DFT results

At the HSE06, on the structure from r²SCAN+rVV10, of the electrons alone, at long wavelengths level, F$_{6}$LiP in R$\bar{3}$ shows an index of refraction calculated with HSE06 of 1.298 and an optical birefringence from the HSE06 hybrid functional of 0.009. At the r²SCAN+rVV10 level, In$_{2}$S$_{4}$Zn in P6$_{3}$mc shows an E$_{form}$ of -0.76 eV per atom. At the r²SCAN+rVV10 level, InSe$_{2}$Ta in P$\bar{6}$m2 shows an E$_{form}$ of -0.75 eV per atom. According to r²SCAN+rVV10, BaCeKO$_{6}$Ta in F$\bar{4}$3m has a theoretical electronic band gap of 2.39 eV.